PBEsol predicts that PdNiSi (P-62m) has an electronic density of states near the Fermi level (within about 0.2 eV) of 0.251 states/eV per atom.
PBE predicts that neutral Nb_Ru in L12 NbRu3 (32 atoms per supercell) has an average outward breathing displacement of the defect's nearest neighbours of 0.052 angstrom and a largest atomic shift in the host crystal of 0.143 angstrom.
HSE06@PBE predicts that SnSe2 (110) (I-42d) (t_film = 8.9 Å) has a CBM depth below vacuum of 4.63 eV. Experimentally, SnSe2 (P-3m1) has an electron affinity of 5.18 eV (n-type).
PBE gives LaYTa2O8 (P2) an average volume per atom of 13.4 A^3/atom.
rev-vdW-DF2 gives Nb_Pt in 1T-PtSe2 (P-3m1) (1 out of 9) a length of lattice vector a of 3.739 angstrom, a c-axis length of 5.244 angstrom, a mean dopant–neighbour distance over the 6 closest atoms of 2.615 angstrom and a relative change in volume per atom of 2.238 %.
PBEsol predicts that ScGaO3 (C2/m) has a mean bond length at the Sc site for 6-fold coordination of 2.114 angstrom.
PBEsol predicts that the (10-10) surface of Pb3SeTe2 (P-3m1) (7.8 Å film) has a surface energy per unit area of 0.43 J/m^2.
PBEsol gives Ta2N (P-3m1) a length of lattice vector a of 3.071 angstrom and a c-axis length of 4.841 angstrom. Measurements on Ta2N (P-3m1) find a = 3.048, c = 4.918 Å (Mo2C type, pseudohexagonal).
revPBE predicts that orthorhombic NiGe (100) (t_film = 10.7 Å) (remark: doubtful: it includes the strain energy of another functional's geometry) has a surface energy per unit area of 1.49 J/m^2.
HSE06@PBE predicts that MgCdS2O8 (Amm2) has a calculated E_gap of 5.78 eV.
PBEsol predicts that CsCl-type YRh (110) (t_film = 14.4 Å) has an electronic density of states near the Fermi level (within about 0.2 eV) of 0.651 states/eV per atom.
r²SCANh+D4 gives AlGaSb2 (P-4m2) (remark: doubtful: it includes the strain energy of another functional's geometry) an alloy formation enthalpy from the F-43m parent compounds GaSb and AlSb of 3.418 meV/atom.